{"formula": "Ge5HfN8", "sg": "I-4", "case": "Al substituting for Ge (site 2 of 2), 1 in 10", "xc": "DFT (PBE)", "net μ_spin per cell [Bohr magnetons]": 0.980, "highest spin magnetic moment among all atomic sites [Bohr magnetons]": 0.033}